First-principles data

Measurements on LaScO3 (perovskite, Pnma) find a density of 5.786 g/cm³ (from unit-cell volume). We ran r2SCAN on LaScO3 (lanthanum scandium oxide) (#156) and found that its length of lattice vector a is 3.697 angstrom, its lattice parameter c is 5.866 angstrom, its volumetric mass density is 5.545 g/cm^3 and its average nearest-neighbor distance ⟨d_NN⟩ is 2.195 angstrom.
We ran r2SCAN on Y2CuZn4Ga3 (P-4m2) (-1% biaxial strain in the (100) plane) (remark: doubtful) and found that its DOS within ~0.2 eV of E_F is 0.305 states/eV per atom.
We ran r2SCAN on CuO3Y (#167) and found that its index of refraction at 589 nm is 1.560, its index of refraction at 193 nm is 2.266 and its optical extinction coefficient at a wavelength of 193 nm is 0.300.
We ran HSEsol on AlBiHRb (#156) and found that its calculated E_g^dir is 1.305 eV and its hole eff. mass (directional harmonic avg.) is 0.147 m0.
When Fe3Pt2Rh (#156) (lattice fixed to that of Ru3RhPt2) is calculated with HISS (remark: doubtful: the cell isn't fully relaxed), the magnetic moment is 1.9 μB/atom.
When Ag2Se5Sr2Ti (#12) is calculated with r2SCAN, the DOS within ~0.2 eV of E_F is 0.071 states/eV per atom.
When Ag3Au5Zr4 (#107) is calculated with r2SCAN, the E_form is -0.3 eV/atom.
We ran rev-vdW-DF2 on TaS2 (R-3m) and found that its spectral reflectance at 589 nm is 30.89 %, its index of refraction at 589 nm is 1.507, its optical extinction coefficient at a wavelength of 589 nm is 1.561, its index of refraction at 193 nm is 2.477 and its optical extinction coefficient at a wavelength of 193 nm is 2.177.
We ran MVS on TiIrCuAl5 (P3m1) (+1% biaxial strain in the (0001) plane) and found that its DOS within ~0.2 eV of E_F is 0.453 states/eV per atom.
When WZn2Zr5 (#139) (lattice fixed to that of Ti5WZn2) is calculated with r2SCAN, the B_0 is 215 GPa.
We ran r2SCAN+rVV10 on TiZrVTe6 (Cm) and found that its DOS within ~0.2 eV of E_F is 0.366 states/eV per atom, its DOS spin polarization near E_F is 43.06 % and its largest atomic spin magnetic moment is 1.895 μB.
When Br2GaI (#12) (at p = 2 GPa) is calculated with rev-vdW-DF2, the electron band mass is 0.40 m0.
When CuAg5Sn2 (Pm) (-1% uniaxial strain along [001]) is calculated with r2SCAN, the length of lattice vector a is 5.126 angstrom, the cell length b is 4.758 angstrom, the lattice parameter c is 5.918 angstrom, the volumetric mass density is 9.668 g/cm^3, the average nearest-neighbor distance ⟨d_NN⟩ is 2.880 angstrom and the smallest first-neighbour distance of silver is 2.841 angstrom.
When SnS2O8 (C2/m) is calculated with rev-vdW-DF2, the cell volume per atom is 13 Å³ per atom.
We ran r2SCAN+rVV10 on Ag2BaGe2 (#139) (uniaxial [100] strain of +2.4%) and found that its calculated band gap is 0.0 eV.
We ran WC on Co2Mg3 (P-3m1) (on the lattice of Co2In3) and found that its DOS within ~0.2 eV of E_F is 1.277 states/eV per atom, its DOS spin polarization near E_F is -61.76 % and its largest atomic spin magnetic moment is 1.149 μB.
We ran r2SCAN on Al2Li2SeTe3 (#5) and found that its cell volume per atom is 28 Å³ per atom.
We ran PBEsol on AlGaMn2Ni2Ti2 (#115) and found that its C44 is 106.5 GPa, its Poisson's ratio from the Hill-averaged bulk and shear moduli is 0.285, its longitudinal wave speed c_L in a polycrystal is 6.693 km/s, its S-wave velocity of the polycrystalline material is 3.673 km/s and its Debye temperature from elastic constants is 529.2 K.
When Mg2SSe4Zn3 (#160) ((10-10)-plane biaxial strain: -3%) is calculated with r2SCAN, the calculated band gap is 2.1 eV.
When MgPb3SnTe5 (#160) (uniaxial [11-20] strain of -3%, laterally clamped) is calculated with PBEsol (remark: doubtful: the gap is so narrow that the bands may be inverted), the hole eff. mass (directional harmonic avg.) is 0.102 m0.
We ran optPBE-vdW on Ge4NiPt7 (#12) (lattice fixed to that of Co7NiGe4) and found that its DOS within ~0.4 eV of E_F is 0.432 states/eV per atom.
We ran rVV10 on HgSeSnTe (#38) (remark: doubtful) and found that its average electron speed at the Fermi level is 8.376 10⁵ m/s.
When Cd3Zn2Te5 (Cm) (+0.8% biaxial strain in the (100) plane) is calculated with r2SCAN, the cell volume per atom is 33 Å³ per atom.
We ran DD-r2SCANH on C17H13F3O5S (#2) (at p = 2 GPa) and found that its calculated E_g^dir is 3.437 eV.